{"compound": "rubidium platinocyanide", "space_group": "Imma", "method": "DFT-HSE06", "computed Eg^dir [eV]": 3.20, "computed electronic band gap Eg with SOC included [eV]": 3.01}
{"compound": "Ga1 Ni9 Y2", "space_group": "Cmmm", "method": "DFT-r2SCAN", "mass density [g/cm^3]": 7.95, "energy relative to competing phases [meV per atom]": 4, "atomisation energy per atom [eV/atom]": 4.79, "N(EF) [per eV per atom]": 0.72}
{"compound": "As4 Ga2 Si1 Zn1", "space_group": "I-42m", "method": "DFT-HSE06", "E_f [eV/atom]": -0.4}
{"compound": "Hf1 Mo1 N2", "space_group": "Pnma", "method": "DFT-r2SCAN", "elongation of the equilibrium crystal shape": 1.03, "flatness of the crystal's equilibrium form": 1.04, "Wulff area fraction of the main facet family [%]": 30, "average surface energy γ_avg of the Wulff particle [J m-2]": 2.074, "formation energy at a particle size of 5 nm [eV/atom]": -1.082, "equilibrium crystal shape (ECS) sphericity Ψ": 0.95}
{"compound": "Ag16 Cu8 N1 P7 S32", "space_group": "I-4", "method": "r2SCANh", "E_f [eV/atom]": -0.3}
{"compound": "C1 Te1 Y2", "space_group": "P63/mmc", "method": "HISS", "HISS-predicted energy gap [eV]": 0.00}
{"compound": "Ca1 O6 Pb1 Ti2", "space_group": "Amm2", "method": "r2SCAN+U", "remark": "the crystal is unstable", "ΔE for O2 release [eV per molecule]": 5.33}
{"compound": "As1 In1 Te3", "space_group": "R3m", "method": "vdW-DF-cx", "E_f [eV/atom]": -0.1}